Computed values

When the gas-phase reaction SnF2(OH)2 → SnF2(OH) + OH is calculated with a collision-limit estimate on PBE0-D3(BJ) (remark: not checked against measurements), the log10(k∞,max/s⁻¹) at 200 °C is -20.1, the log10(k∞,max/s⁻¹) at 300 °C is -13.5 and the log10(k∞,max/s⁻¹) at 400 °C is -8.8.
We ran a collision-limit estimate on PBE0-D3(BJ) on the gas-phase reaction BiMe2(tBu) → BiMe2 + tBu (remark: not checked against measurements) and found that its log10(k∞,max/s⁻¹) at 200 °C is 1.0, its log10(k∞,max/s⁻¹) at 300 °C is 4.3 and its log10(k∞,max/s⁻¹) at 400 °C is 6.5.
We ran a collision-limit estimate on ωB97M(2)//PBE0-D3(BJ) on the gas-phase reaction TiPh(NMe2)3 → Ti(NMe2)3 + Ph (remark: not checked against measurements) and found that its log10(k∞,max/s⁻¹) at 200 °C is -17.5, its log10(k∞,max/s⁻¹) at 300 °C is -11.1 and its log10(k∞,max/s⁻¹) at 400 °C is -6.6.
We ran a collision-limit estimate on ωB97M(2)//PBE0-D3(BJ) on the gas-phase reaction NCl3 → NCl2 + Cl (remark: not checked against measurements) and found that its log10(k∞,max/s⁻¹) at 200 °C is 1.1, its log10(k∞,max/s⁻¹) at 300 °C is 3.9 and its log10(k∞,max/s⁻¹) at 400 °C is 5.8.